DFT results

SevenNet-l3i5 (machine-learned potential) gives Pb4CdS3Se2 [R3m] (+1.5% biaxial strain in the (11-20) plane) a volume of 27.2 Å³ per atom.